Simulation summary

Substitutional Os on the Al site (Os_{Al}) in α-aluminum(III) oxide (space group R-3c) (overall spin moment 1 μB when the defect charge is 0, 0 μB when it is -1) was studied in hybrid DFT (HSE06) (remark: such values missed their lab check), where its emission FWHM at 0 K for electron capture in charge state 0 equals 0.69 eV and its FWHM at 0 K of the luminescence from hole capture by a centre of charge -1 equals 0.71 eV.
Tc on the Hf site in monoclinic hafnium oxide (total magnetization (μB): 1 for q = +2, 2 for q = +1) was studied in hybrid DFT (HSE06) (remark: such values missed their lab check), where its emission FWHM at 0 K for electron capture in charge state +2 equals 0.53 eV.
Within HISS, Se on Si's site next to interstitial H in diamond cubic Si (space group Fd-3m) (net spin 0 μB at charge +1 and 1 μB at charge 0) (remark: depends on the cell's size; such values missed their lab check) is found to have a FWHM at 0 K of the luminescence from hole capture by a centre of charge 0 of 0.07 eV.
Within HISS, an O vacancy (V_{O}) in monoclinic gallium sesquioxide (at the O site with 3 Ga neighbors (average distance 1.87 Å), spin moment 1 μB in the +1 charge state and 0 μB in the 0 charge state, with the +1 charge state in a metastable structure) (remark: one charge is never the lowest (negative U); the host also self-traps holes; such values missed their lab check) is found to have a FWHM at 0 K of the luminescence from hole capture by a centre of charge 0 of 0.54 eV.
Within DD-r2SCAN, substitutional P on the Si site (P_{Si}) in beta-trisilicon tetranitride (space group P6_3/m) (overall spin moment 1 μB when the defect charge is -2, 0 μB when it is -3) (remark: it has rearranged away from the named sites; one charge is never the lowest (negative U); such values missed their lab check) is found to have a FWHM at 0 K of the luminescence from hole capture by a centre of charge -3 of 0.66 eV.
Substitutional Ge on the Zr site (Ge_{Zr}) in monoclinic zirconium(IV) oxide (overall spin moment 0 μB when the defect charge is 0, 1 μB when it is -1) was studied in DD-r2SCAN (remark: one charge is never the lowest (negative U); the host also self-traps holes; such values missed their lab check), where its FWHM at 0 K of the luminescence from hole capture by a centre of charge -1 equals 0.49 eV.
A Si vacancy (V_{Si}) in 3C-carborundum (net spin moment: 2 μB for charge 0, 3 μB for charge -1, metastable defect configuration for charge 0) was studied in HISS (remark: may be a broken-symmetry spin state; such values missed their lab check), where its emission FWHM at 0 K for electron capture in charge state 0 equals 0.32 eV and its FWHM at 0 K of the luminescence from hole capture by a centre of charge -1 equals 0.33 eV.
A H interstitial (H_{i}) in hafnium zirconate (space group Pc) (overall spin moment 0 μB when the defect charge is +1, 1 μB when it is 0) was studied in DFT (r2SCAN) (remark: one charge is never the lowest (negative U); the host also self-traps holes; such values missed their lab check), where its FWHM at 0 K of the luminescence from hole capture by a centre of charge 0 equals 0.65 eV.
A Bi-vacancy complex (V_{Ge}–Bi_{Ge}) in diamond-cubic germanium (space group Fd-3m) (overall spin moment 1 μB when the defect charge is 0, 2 μB when it is -1) was studied in hybrid DFT (HSE06) (remark: the spin is unsure; depends on the cell's size; such values missed their lab check), where its emission FWHM at 0 K for electron capture in charge state 0 equals 0.04 eV and its FWHM at 0 K of the luminescence from hole capture by a centre of charge -1 equals 0.03 eV.
Substitutional Hg on the Si site (Hg_{Si}) in zinc-blende SiGe (ordered alloy, total magnetic moment 3 μB for q = +1 and 2 μB for q = 0) was studied in hybrid DFT (HSE06) (remark: the spin is unsure; such values missed their lab check), where its emission FWHM at 0 K for electron capture in charge state +1 equals 0.06 eV.
B on Ga's site next to a vacancy of Ga in wurtzite GaN (space group P63mc) (net spin 3 μB at charge 0 and 2 μB at charge -1, in a metastable form at charge -1) was studied in DD-r2SCAN (remark: the spin is unsure; such values missed their lab check), where its FWHM at 0 K of the luminescence from hole capture by a centre of charge -1 equals 0.34 eV.
Within hybrid DFT (HSE06), substitutional vanadium on the Si site in α-quartz silicon(IV) oxide (space group P3_221) (overall spin moment 1 μB when the defect charge is 0, 2 μB when it is -1) (remark: such values missed their lab check) is found to have an emission FWHM at 0 K for electron capture in charge state 0 of 0.69 eV and a FWHM at 0 K of the luminescence from hole capture by a centre of charge -1 of 0.67 eV.
Within hybrid DFT (HSE06), a H interstitial (H_{i}) in hexagonal lanthanum sesquioxide (overall spin moment 0 μB when the defect charge is +1, 1 μB when it is 0) (remark: one charge is never the lowest (negative U); the host also self-traps holes; such values missed their lab check) is found to have a FWHM at 0 K of the luminescence from hole capture by a centre of charge 0 of 0.47 eV.
Substitutional Au on the Ga site (Au_{Ga}) in cubic gallium monophosphide (overall spin moment 2 μB when the defect charge is 0, 1 μB when it is -1) was studied in DFT (r2SCAN) (remark: the spin is unsure; such values missed their lab check), where its emission FWHM at 0 K for electron capture in charge state 0 equals 0.12 eV and its FWHM at 0 K of the luminescence from hole capture by a centre of charge -1 equals 0.11 eV.
Within HISS, the H–vacancy complex (H_{i}–V_{Zn}) in indium gallium zinc oxide (space group P2/m) (cation-ordered structure, total magnetic moment 1 μB for q = 0 and 0 μB for q = -1) (remark: one charge is never the lowest (negative U); such values missed their lab check) is found to have an emission FWHM at 0 K for electron capture in charge state 0 of 0.47 eV.
Within DFT (r2SCAN), a C interstitial (C_{i}) in wurtzite aluminium nitride (space group P6_3mc) (net spin moment: 2 μB for charge 0, 1 μB for charge -1, metastable defect configuration for charge 0) (remark: the spin is unsure; such values missed their lab check) is found to have a FWHM at 0 K of the luminescence from hole capture by a centre of charge -1 of 0.56 eV.